| compound | case | method | remark | result |
|---|---|---|---|---|
| amorphous Al2O3 with 7.2 OH per nm² | reaction SiMe2(nBu)(NMe2) → SiMe2(nBu)* + NMe2* (SiMe2(nBu)(NMe2) = butyl(dimethylamino)dimethylsilane), 2.22 nm² cell | r²SCAN+rVV10 | one patch of a glass that a learned potential made; the slab has a lower form | q_Bader of the reacting O atom at the transition state -1.56 e; q_Bader of the reacting Al atom at the transition state 2.58 e; q_Bader of the reacting Si atom at the transition state 2.94 e; q_Bader of the reacting N atom at the transition state -1.39 e |
| SiOCH, modeled as methylated amorphous SiO₂ with 2.8 Si-CH₃ and 1.4 OH per nm² | reaction O-H* + HfI4 → O-HfI3* + HI, surface cell area 1.45 nm² | r²SCAN+rVV10 | one patch of a glass that a learned potential made; the slab may have a lower form | q_Bader of the reacting O atom at the transition state -1.45 e; q_Bader of the reacting H atom at the transition state 0.29 e; q_Bader of the reacting Hf atom at the transition state 2.19 e; q_Bader of the reacting I atom at the transition state -0.30 e |
| hydroxylated (1̄11) surface of monoclinic ZrO₂, with 4.5 bridging OH groups per nm² | reaction C3H9Si* + H2 → C3H10Si + H* at a full inhibitor layer of (dimethylamino)trimethylsilane (bound by SiMe3(NMe2) + H* → SiC3H9* + C2H7N; 3.0 per nm²), surface cell area 1.33 nm² | r²SCAN+rVV10 | - | q_Bader of the reacting O atom at the transition state -1.45 e; q_Bader of the reacting Si atom at the transition state 2.99 e |
| a-HfO₂ (6.7 OH/nm²) | reaction O-H* + Hf(NEtMe)4 → O-Hf(NEtMe)3* + HNEtMe (Hf(NEtMe)4 = tetrakis(ethylmethylamido)hafnium) at a full inhibitor layer of acetylacetone (enol) (bound by Hacac + OH* → C5H7O2* + H2O; 3.3 per nm²), surface cell area 1.19 nm² | r²SCAN+rVV10 | a surface atom is drawn up, over an unknown barrier; an unconfirmed saddle; one patch of a glass that a learned potential made | q_Bader of the reacting O atom at the transition state -1.32 e; q_Bader of the reacting H atom at the transition state 0.54 e; q_Bader of the reacting Hf atom at the transition state 2.50 e; q_Bader of the reacting N atom at the transition state -1.25 e |
| Mo (110), bare | reaction MoO2Cl2 → MoOCl2* + O* at a full inhibitor layer of trichloro(propyl)silane (bound by Si(nPr)Cl3 → SiC3H7* + 3 Cl*; 2.0 per nm²), surface cell area 1.54 nm² | r²SCAN+rVV10 | the inhibitors move aside, over an unknown barrier | q_Bader of the reacting O atom at the transition state -1.11 e |
| hydroxyl-covered (0001) face of hexagonal La₂O₃ with an areal density of 10.0 OH nm⁻² | reaction O-H* + O-Hf(NEtMe)3* → (O)2Hf(NEtMe)2* + HNEtMe (later ligand exchange; following O-H* + Hf(NEtMe)4 → O-Hf(NEtMe)3* + HNEtMe; the grafted Hf is bonded to one O and one OH of the surface), 1.20 nm² supercell | r²SCAN+rVV10 | - | Bader charge of reacting O (TS) -1.37 e; Bader charge of reacting H (TS) 0.54 e; Bader charge of reacting Hf (TS) 2.60 e; Bader charge of reacting N (TS) -1.22 e |
| amorphous InGaZnO4 with 6.9 OH per nm² | reaction MoO2Cl2 → MoO2Cl* + Cl* at a full inhibitor layer of butanethiol (bound by BuSH + OH* → C4H9S* + H2O; 5.2 per nm²), 1.16 nm² cell | r²SCAN+rVV10 | an unconfirmed saddle; one patch of a glass that a learned potential made; the slab has a lower form | q_Bader of the reacting O atom at the transition state -1.26 e; q_Bader of the reacting Zn atom at the transition state 1.16 e; q_Bader of the reacting Mo atom at the transition state 2.58 e; q_Bader of the reacting Cl atom at the transition state -0.63 e |
| amorphous Ta2O5 with 4.7 OH per nm² | reaction O-H* + Hf(MeCp)2Me2 → O-Hf(MeCp)2Me* + CH4 (Hf(MeCp)2Me2 = dimethylbis(methylcyclopentadienyl)hafnium), 1.27 nm² cell | r²SCAN+rVV10 | one patch of a glass that a learned potential made; the saddle covers only part of the step; the slab has a lower form | q_Bader of the reacting O atom at the transition state -1.15 e; q_Bader of the reacting H atom at the transition state 0.50 e; q_Bader of the reacting Hf atom at the transition state 2.17 e; q_Bader of the reacting C atom at the transition state -0.51 e |
| hydroxylated β-Ga₂O₃(010) with 5.8 terminal and 5.8 bridging OH/nm² | reaction O-H* + ZrCl4 → O-ZrCl3* + HCl (first ligand exchange), 1.37 nm² supercell | r²SCAN+rVV10 | other bonds change too | Bader charge of reacting O (TS) -1.26 e; Bader charge of reacting H (TS) 0.43 e; Bader charge of reacting Zr (TS) 2.55 e; Bader charge of reacting Cl (TS) -0.48 e |
| native copper oxide modeled as Cu₂O(100) with 5.6 bridging OH nm⁻² | reaction O-H* + hexyne → O-(hexyne·H)* (hexyne = 3-hexyne), surface cell area 1.43 nm² | r²SCAN+rVV10 | - | q_Bader of the reacting O atom at the transition state -1.10 e; q_Bader of the reacting C atom at the transition state -0.25 e |
| Ru(0001) with 8.9 O per nm² on its terrace | etch step *RuO2 + *O → RuO3(g) (the Ru is an adatom, and takes O from the terrace), 1.01 nm² cell | r²SCAN+rVV10 | - | q_Bader(O, reacting atom) at the TS -0.89 e |
| OH-terminated a-MoO₃ (4.1 OH/nm²) as a model for molybdenum native oxide | reaction OH* + BuSH → SBu* + H2O (BuSH = butanethiol), surface cell area 1.46 nm² | r²SCAN+rVV10 | one patch of a glass that a learned potential made | q_Bader of the reacting O atom at the transition state -1.18 e; q_Bader of the reacting S atom at the transition state -0.43 e; q_Bader of the reacting H atom at the transition state 0.52 e |
| TiN(111) capped by 1 ML O in the next-layer N positions, with one in three O bearing H | reaction Mo(MeCp)(CO)2(NO) → Mo(MeCp)(CO)(NO)* + CO (Mo(MeCp)(CO)2(NO) = dicarbonyl(methylcyclopentadienyl)(nitrosyl)molybdenum), surface cell area 0.93 nm² | r²SCAN+rVV10 | - | q_Bader of the reacting O atom at the transition state -1.28 e; q_Bader of the reacting Mo atom at the transition state 1.54 e; q_Bader of the reacting C atom at the transition state 1.00 e |
| bare Co(0001) | reaction Hf(NO3)4 → HfN4O12* (with its ring open), 0.84 nm² cell | r²SCAN+rVV10 | - | q_Bader of the reacting O atom at the transition state -0.88 e; q_Bader of the reacting N atom at the transition state 0.35 e |
| clean C54-TiSi₂(001) | reaction [C2H3O2]* + Ru(tmm)(CO)3 → [C2H3O2]Ru(tmm)(CO)2* + CO (Ru(tmm)(CO)3 = tricarbonyl(trimethylenemethane)ruthenium) at a full inhibitor layer of acetic acid (bound by AcOH → C2H3O2* + H*; 3.2 per nm²), less one molecule per cell,, surface cell area 1.57 nm² | r²SCAN+rVV10 | an unconfirmed saddle; the slab has a lower form | q_Bader of the reacting O atom at the transition state -1.22 e; q_Bader of the reacting Ru atom at the transition state 0.88 e; q_Bader of the reacting C atom at the transition state 0.70 e |
| hydroxylated bixbyite Y₂O₃(111) with 3.1 bridging OH/nm² | reaction O-H* + HfCl4 → O-HfCl3* + HCl (first ligand exchange), 1.94 nm² supercell | r²SCAN+rVV10 | the saddle may be that of another motion | Bader charge of reacting O (TS) -1.33 e; Bader charge of reacting H (TS) 0.34 e; Bader charge of reacting Hf (TS) 2.48 e; Bader charge of reacting Cl (TS) -0.32 e |
| β-Si3N4(0001) with 6.0 OH and 6.0 NH per nm² | reaction Mo(CO)6 → Mo(CO)5* + CO, 1.50 nm² cell | r²SCAN+rVV10 | the slab has a lower form | q_Bader of the reacting O atom at the transition state -1.48 e; q_Bader of the reacting Mo atom at the transition state 1.43 e; q_Bader of the reacting C atom at the transition state 1.09 e |